BiSb₃Se₂Te₄, Ti_Sb (site 2 of 3) in a sheet, substituted fraction x = 1/6 | SCAN (remark: doubtful) | E_vac − E_CBM 4.5 eV
FeNi₂ intermetallic [P2/m], (001) slab, thickness t = 12.1 Å | optB88-vdW | work function Φ 4.9 eV
GaTe, sheet | PBE+D3(BJ) | E_vac − E_VBM 5.3 eV
barium strontium titanium oxide (BaSrTi₂O₆) [P4mm], Fe_Ti (site 1 of 2), substituted fraction x = 1/8 | DFT-PBEsol | substitution energy 6.4 eV